DFT results

formula, space group, case, method, remark, result, experiment
HfNbMn2, No. 123, -, r2SCAN+SOC, -, N(E) within ~0.2 eV of EF 0.609 states/eV per atom; maximum spin magnetic moment on a single atom 0.591 Bohr magnetons; largest magnitude of the atomic orbital moment μL 0.018 Bohr magnetons, -
Ag2Al5, No. 12, -, EAM (force field), -, atomic volume 16.7 Å^3/atom, -
TiCoNi, Imma, -, r2SCAN, doubtful, theoretical density 7.419 g/cm3; average nearest-neighbour interatomic distance 2.467 angstrom; average distance d_avg from Co to the 6 nearest atoms 2.349 angstrom; average distance d_avg from Ni to the 6 nearest atoms 2.366 angstrom, -
RbKZnO2, No. 107, -, AK13, -, average electronic part of the relative permittivity 2.519; mean long-wavelength refractive index 1.587, -
LaTaO4, No. 88, -, LAK, -, computed minimum direct energy gap 5.576 eV, -
Co2Si, No. 225, ε_biax = -2% in the (001) plane, HSE06, doubtful, lowest optical phonon frequency at Γ (imaginary shown as negative) 198.8 cm⁻¹, -
NiAs-type BaO, P63/mmc, +2.4% uniaxial strain along [1-100], SG4, -, computed minimum direct energy gap 2.409 eV, "unstrained BaO (NaCl type, Fm-3m): smallest direct gap = 3.98 eV (single crystal, 2 K, direct gap at X point)"
HfTiWC2, No. 160, -, r2SCAN, -, ΔHf -0.73 eV/atom, -
BaSr, P63/mmc, -, PBEsol, -, ΔHf 0.01 eV/atom, -
TiAuAg2, No. 139, -, PBEsol, -, bulk modulus B0 144 GPa, -
CdGeN2, No. 122, -, PBEsol on HSE06 bands with spin–orbit coupling, -, basal-plane hole mobility at room temperature 24.77 cm² V⁻¹ s⁻¹; mobility of holes in the c direction at room temperature 33.29 cm² V⁻¹ s⁻¹; mean μp within the strained plane at room temperature 24.77 cm² V⁻¹ s⁻¹; hole mobility perpendicular to the strained plane at room temperature 33.29 cm² V⁻¹ s⁻¹, -
alpha-O, No. 12, -, r2SCAN+D3(BJ), -, lowest optical phonon frequency at Γ (imaginary shown as negative) 119.1 cm⁻¹, -
MnAgZnIn, No. 99, under uniaxial strain of -1.5% in the [110] direction, HSE06, doubtful: it relaxed to a cell whose proportions differ from the given one's by over 8%, lowest optical phonon frequency at Γ (imaginary shown as negative) 66.59 cm⁻¹, -
BrCl, Cmcm, -, r2SCAN+D3(BJ), -, atomic volume 29.0 Å^3/atom, -
Cs4Sn4BrCl11, No. 6, -, rev-vdW-DF2, -, ΔHf -1.65 eV/atom, -
CaCrOSe, No. 31, in the CaCrOS lattice, HISS, -, maximum spin magnetic moment on a single atom 3.043 Bohr magnetons, -
Al3BN2P2, No. 8, -, HSE06, -, ΔHf -0.74 eV/atom, -
Bi2Ge2O7, No. 12, -, PBEsol, -, atomic volume 14.9 Å^3/atom, -
InGa2AlSb4, No. 25, -, PBEsol, -, S-wave velocity of the polycrystalline material 2.269 km s⁻¹; Debye temperature from elastic constants 241.6 K, -
TaNb2Si2C5, No. 156, -, HSEsol, -, lowest optical phonon frequency at Γ (imaginary shown as negative) 69.57 cm⁻¹, -
Ta2WVS8, No. 25, -, rVV10, -, ΔHf -1.04 eV/atom, -
Y3CuNi2, No. 123, -, optB86b-vdW, -, N(E) within ~0.2 eV of EF 0.719 states/eV per atom, -
SrCu2O2, No. 141, under uniaxial strain of -0.8% in the [110] direction, r2SCAN, -, lowest optical phonon frequency at Γ (imaginary shown as negative) 56.11 cm⁻¹; average electronic part of the relative permittivity 5.568; mean long-wavelength refractive index 2.360, -
Ta2CSeTe, No. 8, -, HSE06+D3(BJ), -, computed band gap 0.00 eV, -